Computed values

Calculations on the SrAuAs (11-20) surface (P-6m2) (8.9 Å film) with WC yield an electron affinity of 3.01 eV.
With HSE06 hybrid DFT, we obtain for the NaTaN2 (110) surface (I-42d) (15.0 Å film) a computed smallest direct gap of 2.129 eV.
With r2SCAN meta-GGA, we obtain for Ga substituting for Ge in Zr2TiGeO8 (I-4) (1 in 4) a net spin moment of the cell of 0.997 μB and a largest spin moment on one atom of 0.093 μB.
With HSE06 hybrid DFT, we obtain for the Hf2Rh6C (111) surface (Fm-3m) (9.2 Å film) a computed band gap of 0.00 eV.
Calculations on the (010) surface of InGaAs2 (Pmc21) (14.4 Å film) with HSE06 hybrid DFT yield a mean distance to the nearest neighbour of 2.515 Å, a distance between the film's outermost nuclei of 12.45 Å and a shortest distance between two atoms of 2.483 Å.
Calculations on the Pd2Ni2Zn3 (10-11) surface (R-3m) (7.0 Å film) with HSE06 hybrid DFT yield a computed band gap of 0.00 eV.
Calculations on GeSi2C3 (Cm) with r2SCAN meta-GGA yield a volume of 11.3 Å³/atom.
With HSE06 hybrid DFT, we obtain for the HgInPSe (11-20) surface (R3m) (8.4 Å film) an electron affinity of 4.16 eV.